DFT results

| compound | system | method | remark | result |
|---|---|---|---|---|
| amorphous HfO2 with 6.7 OH groups/nm² | C atom (bonded to 3 H and N; one of 10 alike) of intact adsorbed Ta(NMe2)5, coverage 0.84 per nm² | r²SCAN+rVV10 | one small patch, and a learned potential made the glass; a bond of the surface opens | min. C-H bond distance 1.09 Å; maximum bond distance r_max(C–H) 1.10 Å; bond length d(C-N) 1.48 Å; height along the surface normal, measured from the adsorbate-free slab's topmost heavy atom 0.8 Å |
| AlN(10-10) fully covered with Al-OH and N-H groups (one OH per top Al, one H per top N) | C atom (bonded to 3 H and Al; one of 2 alike) of intact adsorbed AlMe2Cl, coverage 1.08 per nm² | r²SCAN+rVV10 | the surface is metastable, as it has a lower form | min. C-H bond distance 1.09 Å; maximum bond distance r_max(C–H) 1.10 Å; bond length d(C-Al) 1.95 Å; height along the surface normal, measured from the adsorbate-free slab's topmost heavy atom 2.8 Å |
| bare C54-TiSi2(001) | C atom (bonded to 3 H and N; C-N 1.45 Å; one of 4 alike) of intact adsorbed Sn(NMe2)4, coverage 0.64 per nm² | r²SCAN+rVV10 | the thin slab distorts; the surface is metastable, as it has a lower form; partly dissociated, with a bond stretched by over 18%; at best metastable, as a reacted form is lower | min. C-H bond distance 1.09 Å; maximum bond distance r_max(C–H) 1.10 Å; height along the surface normal, measured from the adsorbate-free slab's topmost heavy atom 5.0 Å |
| bare monoclinic-phase ZrO2 (-111) substrate | C atom (bonded to 2 H, N and C; one of 4 alike) of intact adsorbed SiH2(NEt2)2, coverage 0.75 per nm² | r²SCAN+rVV10 | - | min. C-H bond distance 1.09 Å; maximum bond distance r_max(C–H) 1.10 Å; bond length d(C-N) 1.46 Å; d_C-C 1.53 Å; height along the surface normal, measured from the adsorbate-free slab's topmost heavy atom 2.8 Å |